Computed values

r2SCAN meta-GGA predicts that tetragonal TiRu3Al2 (#123) has a bare Drude plasma energy of 6.07 eV, a smallest eigenvalue of the unscreened plasma frequency tensor of 5.74 eV, a ħω of the lowest plasmon of 19.92 eV, a total solar absorptance of an opaque surface of 45 %, a visible light transmittance of a 10 nm film of 28 % and a hyperbolic bandwidth of 0.00 eV.

r2SCAN meta-GGA predicts that tetragonal Ba2Ga7Si (#115) has a plasma energy ħω_p of 5.01 eV, an rms Fermi velocity ⟨v_F²⟩^(1/2) of 9.37 ×10⁵ m/s, a ρ_0λ product of 19.5 ×10⁻¹⁶ Ω m², a smallest principal plasma frequency of 1.81 eV, a largest principal plasma frequency of 6.00 eV and a ρλ product along the best axis of 13.9 ×10⁻¹⁶ Ω m².

r2SCAN+U gives monoclinic BiGa2CrO6 (#15) an AFM ordering temperature (T_N) of 6.4 K, a mean-field ordering temperature of 9.1 K, a Weiss constant θ of -0.86 K, a magnon energy bandwidth of 2.3 meV, a maximum magnon propagation speed of 0.70 km s⁻¹ and a velocity of the slowest spin waves of 0.35 km s⁻¹.

r2SCAN meta-GGA predicts that trigonal CaTiSeO6 (#163) has a single-crystal elastic constant C11 of 272 GPa, a single-crystal elastic constant C12 of 131 GPa, a single-crystal elastic constant C13 of 60.2 GPa, a single-crystal elastic constant C33 of 132 GPa, a single-crystal elastic constant C44 of 49.2 GPa and a single-crystal elastic constant C15 of 19.3 GPa.

r2SCAN+U predicts that tetragonal Ba2MnSbO6 (#139) has a bulk modulus B of 134 GPa.

r2SCAN meta-GGA gives cubic CrPd3H (#221) a Bader volume averaged over Cr sites of 11.3 Å³, a Bader volume averaged over Pd sites of 16.0 Å³ and a Bader volume averaged over H sites of 2.6 Å³.

r2SCAN meta-GGA gives orthorhombic LaFe2Ga (#51) a formation energy of -0.25 eV per atom.

r2SCAN meta-GGA predicts that rhombohedral Sr2RhAl2 (#166) has a Bader volume averaged over Sr sites of 36.4 Å³, a Bader volume averaged over Rh sites of 40.8 Å³ and a Bader volume averaged over Al sites of 19.1 Å³.

r2SCAN+rVV10 predicts that Na4HgI4 (I4/m) has an energy above hull (E_hull) of 104 meV atom⁻¹, an atomization energy per atom of 2.44 eV per atom, a mass density of 4.11 g/cm^3 and a formation energy with SOC of -1.182 eV per atom.

r2SCAN meta-GGA gives tetragonal PdCu6Ag (#123) a plasma energy ħω_p of 6.41 eV, an rms Fermi velocity ⟨v_F²⟩^(1/2) of 8.93 ×10⁵ m/s, a ρ_0λ product of 11.3 ×10⁻¹⁶ Ω m², a smallest principal plasma frequency of 6.41 eV, a largest principal plasma frequency of 6.42 eV and a ρλ product along the best axis of 11.3 ×10⁻¹⁶ Ω m².

r2SCAN meta-GGA gives orthorhombic Rh5Pd (#65) a Bader volume averaged over Rh sites of 13.9 Å³ and a Bader volume averaged over Pd sites of 14.0 Å³.

r2SCAN meta-GGA gives Pd4Zn2InSn (P4/mmm) a single-crystal elastic constant C11 of 207 GPa, a single-crystal elastic constant C12 of 91.5 GPa, a single-crystal elastic constant C13 of 138 GPa, a single-crystal elastic constant C33 of 161 GPa, a single-crystal elastic constant C44 of 54.4 GPa and a single-crystal elastic constant C66 of 9.3 GPa.

r2SCAN+U+rVV10 predicts that orthorhombic K2VCl6 (#71) has a magnetisation μ_0M of 0.052 T.

r2SCAN meta-GGA predicts that monoclinic Ra2Ti6O11N2 (#8) has a formation energy of -3.06 eV per atom.

r2SCAN+rVV10 gives orthorhombic K7ZrP4 (#31) a Fermi-level DOS projected onto Zr 4d orbitals (per eV per Zr atom) of 0.045 and a Fermi-level DOS projected onto P 3p orbitals (per eV per P atom) of 2.19.

r2SCAN meta-GGA predicts that monoclinic K3TeF7 (#8) has an energy separation ΔE to the next valence band of 1.43 eV.

r2SCAN+U+rVV10 gives monoclinic PuVCl5 (#11) an in-plane electron effective mass of 20 m_0, a m*_DOS (electrons) of 17 m_0, a N_c at 300 K of 1.8e+21 cm^-3, a gap to the next-higher conduction band in the same spin channel of 0.00 eV, a m_h of 9.2 m_0 and an in-plane effective mass of holes of 6.2 m_0.

r2SCAN meta-GGA gives cubic Ni6Ge2H (#225) a Bader volume averaged over Ni sites of 10.4 Å³, a Bader volume averaged over Ge sites of 12.7 Å³ and a Bader volume averaged over H sites of 2.7 Å³.

r2SCAN meta-GGA predicts that orthorhombic Rh5GaSn2 (#55) has a DOS at E_F of 0.69 per eV per atom.

r2SCAN+rVV10 gives monoclinic RbNaHfS3 (#15) a Bader volume averaged over Rb sites of 28.7 Å³, a Bader volume averaged over Na sites of 9.5 Å³, a Bader volume averaged over Hf sites of 13.7 Å³ and a Bader volume averaged over S sites of 35.8 Å³.

r2SCAN meta-GGA predicts that Sc3Ni2In4 (P-6) has a bulk modulus B of 92 GPa.

r2SCAN+rVV10 predicts that rhombohedral Li2MgGeBr6 (#146) has an electron effective mass in the ab plane of 2.0 m_0 and an effective mass of electrons along the crystallographic c axis of 0.84 m_0.

r2SCAN meta-GGA gives monoclinic Ca2NpVO6 (#14) a magnetisation μ_0M of 0.37 T.

r2SCAN meta-GGA predicts that cubic Ca3Pb (#221) has an ε_2 at 0.5 eV excluding the intraband (Drude) term of 11, an ε_2 at 0.75 eV excluding the intraband (Drude) term of 10, an ε_2 at 1 eV excluding the intraband (Drude) term of 13, an ε_2 at 1.25 eV excluding the intraband (Drude) term of 13, an ε_2 at 1.5 eV excluding the intraband (Drude) term of 18 and an ε_2 at 2 eV excluding the intraband (Drude) term of 27.

HSE06 hybrid DFT predicts that Se2S (P21) has a calculated band gap of 2.22 eV.

r2SCAN meta-GGA predicts that cubic Ca3Co4Ga4 (#217) has a Fermi-level DOS projected onto Ca 3d orbitals (per eV per Ca atom) of 0.13, a Fermi-level DOS projected onto Co 3d orbitals (per eV per Co atom) of 0.39, a Fermi-level DOS projected onto Ga 4s orbitals (per eV per Ga atom) of 0.027 and a Fermi-level DOS projected onto Ga 4p orbitals (per eV per Ga atom) of 0.20.

r2SCAN meta-GGA gives Hf3VRu4 (P4/mmm) (remark: metallic, and in good metals electrons carry most of the heat) a bulk/shear modulus ratio of 2.08, a v_l of 5.25 km s⁻¹, a transverse sound velocity of 2.84 km s⁻¹, an average sound velocity of 3.17 km s⁻¹, a Debye temperature of 374 K and a glass limit of κ_lat of 0.96 W m⁻¹ K⁻¹.

r2SCAN meta-GGA gives Ra4CmIr3O12 (C2/m) a magnitude of the Cm spin magnetic moment with spin-orbit coupling of 5.93 μ_B.

r2SCAN meta-GGA gives hexagonal Sc2AlB6 (#191) a DOS at E_F of 0.23 per eV per atom.

r2SCAN+rVV10 shifted to the HSE06 gap gives MnN2O2 (P21/m) a refractive index in the long-wavelength limit of 1.86, a high-frequency dielectric constant of 3.45, a real part of the complex refractive index at 589 nm of 1.92, a Δn(λ → ∞) of 0.205, an optical anisotropy Δn (589 nm) of 0.252 and an Abbe number of 17.

r2SCAN meta-GGA gives monoclinic Ba2Pd6AgGe (#12) a formation energy of -0.51 eV per atom.

r2SCAN meta-GGA predicts that tetragonal Sc2Ir5B2P (#127) has an ε_2 at 0.5 eV excluding the intraband (Drude) term of 31, an ε_2 at 0.75 eV excluding the intraband (Drude) term of 26, an ε_2 at 1 eV excluding the intraband (Drude) term of 24, an ε_2 at 1.25 eV excluding the intraband (Drude) term of 16, an ε_2 at 1.5 eV excluding the intraband (Drude) term of 16 and an ε_2 at 2 eV excluding the intraband (Drude) term of 19.